{"formula": "Σ3 (22-1)/(001)[1-10] asymmetric tilt grain boundary in fluorite NiSi2", "xc": "LAK + Landauer transport", "remark": "the same calculation in r2SCAN missed its lab check on pure metals' clean boundaries", "RA product [fΩ m²]": 3.49, "average reflection probability R for electrons incident from the (22-1) grain [%]": 66.0, "average reflection probability R for electrons incident from the (001) grain [%]": 62.5, "conductance per area from the Landauer formula [×10¹⁵ S/m²]": 0.1844}
{"formula": "asymmetric 43.2° grain boundary (5 -8 4)/(-10 -2 1) (Σ35) in L12 Al3Li", "xc": "PBEsol + Landauer transport", "remark": "the same calculation in r2SCAN missed its lab check on pure metals' clean boundaries; a form of nearly equal energy has another resistance", "RA product [fΩ m²]": 0.801, "mean electron reflectivity [%]": 42.8, "conductance per area from the Landauer formula [×10¹⁵ S/m²]": 0.5344}